HSE06 ΔSCF on r2SCAN+rVV10 geometries predicts that a surface O atom (bonded to H and Si, and to B of the adsorbate; donating an H bond to O; 0.2 Å below the adsorbate-free surface's top heavy atom) beside intact adsorbed BF3 on amorphous SiO2 with 4.1 OH per nm² (coverage 0.69 per nm²) (remark: its lab check passed, but had no case like this; one small patch, and a learned potential made the glass; the surface is metastable, as it has a lower form; at best metastable, as a reacted form is lower) has an O 1s core-level binding energy (CLBE, from the surface's pre-adsorption vacuum level, aligned to one measured peak) of 539.84 eV and a binding energy offset of the oxygen 1s photoemission peak from the substrate's own peak of 1.67 eV.
r2SCAN ΔSCF on r2SCAN+rVV10 geometries predicts that a surface O atom (bonded to 2 Al, and to B of the adsorbate; 0.4 Å above the adsorbate-free surface's top heavy atom) beside intact adsorbed BCl3 on bare α-Al2O3 (0001) substrate (adsorbate coverage of 0.73 per nm²) (remark: its lab check passed, but had no case like this; at best metastable, as a reacted form is lower; a bond of the surface opens) has an O 1s core-level binding energy (CLBE, from the surface's pre-adsorption vacuum level, aligned to one measured peak) of 537.53 eV, a binding energy offset of the oxygen 1s photoemission peak from the substrate's own peak of 2.19 eV, an O 1s BE shift from the substrate line (initial-state part only) of 1.89 eV and a core-hole screening contribution to the O 1s BE shift relative to the substrate signal of 0.30 eV.
PBEsol ΔSCF on r2SCAN+rVV10 geometries gives a surface O atom (bonded to 2 H and Hf; donating an H bond to O; 0.1 Å above the adsorbate-free surface's top heavy atom) beside intact adsorbed ZrCl4 on hydroxylated m-HfO2(-111) with terminal and bridging OH coverages of 2.3 and 2.3 nm⁻² (adsorbate coverage of 0.76 per nm²) (remark: its lab check passed, but had no case like this; at best metastable, as a reacted form is lower; a bond of the surface opens) an O 1s core-level binding energy (CLBE, from the surface's pre-adsorption vacuum level, aligned to one measured peak) of 538.73 eV and a binding energy offset of the oxygen 1s photoemission peak from the substrate's own peak of 3.38 eV.